Simulation summary

| Formula | Symmetry | Functional | Remark | Energy of mixing ΔE_mix (reference states: Mg2OS and Zn2OS, both in space group Pmmn) [meV per atom] |
|---|---|---|---|---|
| Mg3ZnO2S2 | Pmm2 | RPA@r2SCAN | doubtful: the cell and its end members may not have kept one structure | -25.15 |